DFT results

Within r²SCAN, HfWC$_2$ (#166) is found to have a D$_{calc}$ of 14.25 g cm⁻³, an energy relative to the most stable decomposition products of 129 meV/atom, a cohesive energy of 7.89 eV/atom and a density of states at the Fermi level of 0.26 per eV per atom. Mg$_{15}$TiV$_4$O$_{20}$ (#2) was studied in r2SCAN+U, where its D$_{calc}$ equals 4.07 g cm⁻³ and its energy relative to the most stable decomposition products equals 35 meV/atom. PbMg$_2$O$_4$ (#91) was studied in r²SCAN, where its D$_{calc}$ equals 6.20 g cm⁻³ and its cohesive energy equals 4.62 eV/atom. Experiment gives BaHgS2 (Pmc21) a density of 5.92 g/cm³ (measured density). Within r2SCAN+rVV10, BaHgS2 (Pa-3) is found to have a D$_{calc}$ of 5.66 g cm⁻³, an energy relative to the most stable decomposition products of 45 meV/atom and a cohesive energy of 3.64 eV/atom. MgNi$_2$VW$_2$O$_{12}$ (#13) was studied in r²SCAN, where its D$_{calc}$ equals 6.72 g cm⁻³, its energy relative to the most stable decomposition products equals 53 meV/atom, its cohesive energy equals 5.79 eV/atom and its density of states at the Fermi level equals 0.20 per eV per atom. Within r²SCAN, Hg2Ta2O7 (Fd-3m) is found to have a D$_{calc}$ of 10.08 g cm⁻³, an energy relative to the most stable decomposition products of -24 meV/atom and a cohesive energy of 5.46 eV/atom. Within r²SCAN, Pd$_2$CuAg (#123) is found to have a D$_{calc}$ of 10.86 g cm⁻³, an energy relative to the most stable decomposition products of 60 meV/atom, a cohesive energy of 3.78 eV/atom and a density of states at the Fermi level of 0.41 per eV per atom. Mn$_8$Sb$_{16}$O$_{33}$ (#1) was studied in r2SCAN+U, where its D$_{calc}$ equals 5.29 g cm⁻³ and its energy relative to the most stable decomposition products equals 34 meV/atom. Within r²SCAN, Ca2Ti3O8 (C2/m) is found to have a D$_{calc}$ of 3.66 g cm⁻³, an energy relative to the most stable decomposition products of 9 meV/atom and a cohesive energy of 6.56 eV/atom. Within r2SCAN+rVV10, BaSrBiInSeS$_4$ (#36) is found to have a D$_{calc}$ of 5.21 g cm⁻³, an energy relative to the most stable decomposition products of 20 meV/atom and a cohesive energy of 4.17 eV/atom. CsLaCo$_2$Ni$_2$Ge$_4$ (#115) was studied in r²SCAN, where its D$_{calc}$ equals 6.37 g cm⁻³, its energy relative to the most stable decomposition products equals 105 meV/atom, its cohesive energy equals 4.22 eV/atom and its density of states at the Fermi level equals 0.54 per eV per atom. Within r2SCAN+U, ordered Ni$_2$Sn$_{0.125}$Si$_{0.875}$O$_4$ (#215) is found to have a D$_{calc}$ of 5.48 g cm⁻³ and an energy relative to the most stable decomposition products of 11 meV/atom. CuMg$_{14}$AlO$_{16}$ (#47) was studied in r²SCAN, where its D$_{calc}$ equals 3.84 g cm⁻³, its energy relative to the most stable decomposition products equals 55 meV/atom and its cohesive energy equals 5.24 eV/atom. Na2Sr2(O2)3 (I213) was studied in r²SCAN, where its D$_{calc}$ equals 3.95 g cm⁻³, its energy relative to the most stable decomposition products equals 68 meV/atom and its cohesive energy equals 3.95 eV/atom. TlAlTeO$_6$ (#150) was studied in r²SCAN, where its D$_{calc}$ equals 7.32 g cm⁻³, its energy relative to the most stable decomposition products equals 31 meV/atom and its cohesive energy equals 4.41 eV/atom. Ca$_2$NiSi$_3$ (#69) was studied in GGA-PBEsol, where its D$_{calc}$ equals 3.19 g cm⁻³ and its density of states at the Fermi level equals 0.41 per eV per atom.